an O vacancy near the interface of monoclinic ZrO2(001) on amorphous SiO2, 5.9 Å into the monoclinic ZrO2 from interface 2, at a site bonded to 3 Zr; HSE (remark: one site in one model; this method missed its lab check); +1/0 trap level above the valence band edge of amorphous SiO2 4.77 eV; E_C − E_t (+1/0, a-SiO2) 2.70 eV; CTL (0/-1) relative to the m-ZrO2 VBM 5.06 eV; (0/-1) CTL below the CBM of m-ZrO2 0.15 eV; 0/-1 trap level above the valence band edge of amorphous SiO2 5.66 eV; E_C − E_t (0/-1, a-SiO2) 1.81 eV